{"compound": "Sb4SSe2Te3", "system": "two-dimensional crystal", "method": "r2SCAN+rVV10", "remark": "doubtful", "conduction band minimum below the vacuum level [eV]": 4.58}
{"compound": "HfSnS2Se2", "space_group": "P3m1", "system": "Ga substituting for Sn, 1 in 4", "method": "rev-vdW-DF2", "remark": "doubtful: the moment doesn't fit the electron count, so bands are partly filled on this k-mesh", "M_tot per cell [Bohr magnetons]": 0.779, "maximum spin magnetic moment on a single atom [Bohr magnetons]": 0.073}
{"compound": "Zr3HfC3N", "space_group": "R3m", "system": "neutral Hf-on-Zr antisite (site 1 of 3), supercell size: 32 atoms, reference: pure elements", "method": "DFT-PBEsol", "ΔEf [eV]": -0.16}
{"compound": "InScN2", "space_group": "R-3m", "system": "neutral Sc vacancy, supercell size: 28 atoms, reference: pure elements", "method": "DFT-r2SCAN", "remark": "doubtful: it includes the strain energy of another functional's geometry", "ΔEf [eV]": 9.53}
{"compound": "Ge3Si3N8", "space_group": "Pm", "method": "PBE+D2", "calculated largest energy gap near the Fermi level [eV]": 3.176, "calculated electronic gap between occupied and empty levels [eV]": 3.176}
{"compound": "Ta2AsP", "space_group": "P-6m2", "method": "DFT-r2SCAN", "calculated Eg [eV]": 0.00}
{"compound": "TlCu2Se2", "space_group": "I4/mmm", "system": "(101) surface, 3.7 Å thick film", "method": "DFT-PBE", "remark": "doubtful: it includes the strain energy of another functional's geometry", "surface energy [J m-2]": 0.37}
{"compound": "Na3Bi", "space_group": "Fm-3m", "system": "Sb substituting for Bi, 1 in 8", "method": "DFT-r2SCAN", "remark": "doubtful: it includes the strain energy of another functional's geometry", "energy of substitution [eV]": -0.24}
{"compound": "SnLa2", "space_group": "P63/mmc", "system": "(10-10) surface, 14.7 Å thick film", "method": "DFT-PBE", "N(E) within ~0.2 eV of EF [states/eV per atom]": 1.448}
{"compound": "MgZn2O3", "space_group": "P3m1", "system": "N substituting for O (site 3 of 6), 16.7% N", "method": "DFT-PBE", "M_tot per cell [Bohr magnetons]": 0.952}
{"compound": "GaSb", "system": "(110) surface, 11.0 Å thick film", "method": "r2SCAN+D4", "surface energy [J m-2]": 0.68}
{"compound": "Ni3Pt", "space_group": "C2/m", "system": "(110) surface, 8.8 Å thick film", "method": "DFT (LDA)", "E_vac − EF [eV]": 5.10}
{"compound": "VGe3", "space_group": "Pm-3n", "method": "DFT-PBEsol", "N(E) within ~0.4 eV of EF [states/eV per atom]": 0.647, "spin polarization around the Fermi energy [%]": -16.93, "maximum spin magnetic moment on a single atom [Bohr magnetons]": 1.357}
{"compound": "CoNiSi2", "space_group": "Pmn21", "system": "(100) surface, 9.5 Å film", "method": "DFT-PBE", "N(E) within ~0.2 eV of EF [states/eV per atom]": 0.435}
{"compound": "SnVS4", "space_group": "P2/m", "system": "two-dimensional crystal, 1-layer", "method": "DFT (LDA)", "N(E) within ~0.2 eV of EF [states/eV per atom]": 0.440, "spin polarization around the Fermi energy [%]": 34.34, "maximum spin magnetic moment on a single atom [Bohr magnetons]": 0.693}
{"compound": "CdO", "space_group": "Fm-3m", "system": "(110) surface, 8.3 Å thick film", "method": "DFT-PBEsol", "E_vac − EF [eV]": 4.89}
{"compound": "MgSiO3 perovskite", "system": "(100) surface, 7.4 Å thick film", "method": "DFT-PBE", "remark": "doubtful: it includes the strain energy of another functional's geometry", "surface energy [J m-2]": 1.40}
{"compound": "Cd2HgSeTe2", "space_group": "I-4m2", "system": "(100) surface, 6.9 Å thick film", "method": "revPBE+D3", "remark": "doubtful: it includes the strain energy of another functional's geometry", "surface energy [J m-2]": 0.33}
{"compound": "IrSi", "space_group": "P213", "system": "(001) surface, 4.7 Å thick film", "method": "DFT-PBE", "remark": "doubtful: the gap is so narrow that the bands may be crossed or inverted", "calculated lowest direct band-gap energy E_dir [eV]": 0.258}
{"compound": "hcp Tc", "system": "(10-10) surface, 7.1 Å thick film", "method": "DFT-PBEsol", "surface energy [J m-2]": 2.95}
{"compound": "rock-salt AgCl", "space_group": "Fm-3m", "system": "(001) surface, 10.9 Å thick film", "method": "DFT-PBE", "conduction band minimum below the vacuum level [eV]": 4.45, "experimental value": "AgCl (Fm-3m): electron affinity 3 eV"}
{"compound": "CrAgS2", "space_group": "R3m", "system": "(11-20) surface, 3.5 Å thick film", "method": "DFT-PBEsol", "surface energy [J m-2]": 0.53}
{"compound": "BAl2InSb2As2", "space_group": "Amm2", "method": "DFT-r2SCAN", "mean nearest-neighbour (NN) distance of indium for a coordination number of 4 [angstrom]": 2.666}
{"compound": "BiGaCu2", "space_group": "P-6m2", "system": "(11-20) surface, 8.1 Å thick film", "method": "PW91", "N(E) within ~0.2 eV of EF [states/eV per atom]": 0.534}
{"compound": "Ba2ZrTiO6", "space_group": "P4/mmm", "method": "DFT-PBEsol", "ΔH_mix relative to BaTiO3 (Pm-3m) and BaZrO3 (Pm-3m) [meV/atom]": 9.139}
{"compound": "Ga3AlP4", "space_group": "P-43m", "method": "DFT-r2SCAN", "ΔH_mix relative to AlP (F-43m) and GaP (F-43m) [meV/atom]": 2.766}
{"compound": "Ge5SSeTe3", "space_group": "Cm", "method": "DFT-PBE", "remark": "doubtful", "mh* (harmonic average over directions) [m_0]": 0.256}
{"compound": "Mg4ZnO5", "space_group": "R-3m", "system": "neutral O vacancy (site 3 of 3), 40-atom cell, from the pure elements", "method": "DFT-r2SCAN", "ΔEf [eV]": 7.52}
{"compound": "PbGe7", "space_group": "P3m1", "system": "neutral Ge vacancy (site 2 of 7), supercell size: 32 atoms, chemical potential limit: Pb-rich", "method": "LAK", "remark": "doubtful: it includes the strain energy of another functional's geometry", "ΔEf [eV]": 2.13}
{"compound": "Zn4MgS4Se", "space_group": "R3m", "system": "(11-20) surface, 7.7 Å thick film", "method": "DFT-PBEsol", "calculated lowest direct band-gap energy E_dir [eV]": 2.422}
{"compound": "FeTeS", "space_group": "Pmn21", "method": "DFT-HSE06", "calculated lowest direct band-gap energy E_dir [eV]": 1.296}
{"compound": "willemite-II Si3N4", "space_group": "I-43d", "system": "S substituting for N, 1 in 16", "method": "DFT-PBEsol", "a-axis lattice constant [angstrom]": 6.553, "mean distance between the dopant and its 3 nearest neighbours [angstrom]": 2.125, "lattice volume change on a per-atom basis [%]": 4.496}